{"formula": "α-Al₂O₃", "sg": "#167", "case": "F-Ca pair (F_O–Ca_Al), charge +2, spin 1, about C1 symmetry, nucleus: Al with 6 O at 1.80 to 2.04 Å, 6.44 Å from the atom with the most spin", "xc": "HSE06", "²⁷Al quadrupolar coupling constant [MHz]": 5.47, "electric field gradient asymmetry parameter": 0.32, "N↑ − N↓ in the atom's Voronoi cell [electrons]": -0.007, "atomic s spin population ρ_s (PAW sphere) [electrons]": -0.002, "p-projected spin magnetization within the atom's PAW sphere [electrons]": -0.003, "N_d↑ − N_d↓ in the atom's PAW sphere [electrons]": -0.002}